Computed values

| Formula | Space group | Case | Theory | Result |
|---|---|---|---|---|
| rock-salt SrTe | - | (001) in-plane biaxial strain of +1.6%, no out-of-plane cell relaxation | DFT (PBEsol) | mean distance to the nearest neighbour 3.304 Å; shortest distance from Te to its first shell of neighbours 3.304 Å; longest distance from Te to its first shell of neighbours 3.357 Å |
| Se2 Te2 Ti1 V1 | - | two-dimensional crystal, biaxially strained in plane by +2% | DFT (PBEsol) | mean distance to the nearest neighbour 2.567 Å; height between the outermost atoms 3.252 Å; shortest distance from Ti to its first shell of neighbours 2.497 Å; longest distance from Ti to its first shell of neighbours 2.780 Å |
| GeSi5 | P3m1 | +2% biaxial strain in the (0001) plane, other dimensions held | DFT (PBE) | mean distance to the nearest neighbour 2.409 Å; shortest distance from Ge to its first shell of neighbours 2.434 Å; longest distance from Ge to its first shell of neighbours 2.460 Å |
| calcite-type SrCO3 | - | +3% uniaxial deformation along [1-100], cell otherwise fixed | r2SCAN meta-GGA | mean distance to the nearest neighbour 1.544 Å; shortest distance from C to its first shell of neighbours 1.295 Å; longest distance from C to its first shell of neighbours 1.295 Å |
| Cu1 F2 | - | two-dimensional crystal | DFT (PBEsol) | mean distance to the nearest neighbour 1.916 Å; height between the outermost atoms 1.894 Å; lattice constant a 3.400 Å; lattice constant b 5.226 Å; mean distance from the Cu site to its 4 nearest neighbours 1.919 Å |
| MoW3S2Se6 | - | sheet, -3% biaxial strain in its plane | DFT (PBE) | mean distance to the nearest neighbour 2.463 Å; height between the outermost atoms 3.482 Å; shortest distance from Se to its first shell of neighbours 2.522 Å; longest distance from Se to its first shell of neighbours 2.539 Å |
| SiPI | P3m1 | on the lattice of SiAsI | rev-vdW-DF2 | mean distance to the nearest neighbour 2.596 Å; mean distance from the P site to its 3 nearest neighbours 2.383 Å |
| Al1 As5 Ga5 P1 | P3m1, #156 | +1.5% uniaxial deformation along [1-100], cell otherwise fixed | DFT (PBE) | mean distance to the nearest neighbour 2.468 Å; shortest distance from As to its first shell of neighbours 2.478 Å; longest distance from As to its first shell of neighbours 2.506 Å |